- Ga2AlNAs2 (P3m1), on the lattice of In2AlNAs2: r²SCAN min. optical phonon freq. at Γ (imag. as negative) 36.04 1/cm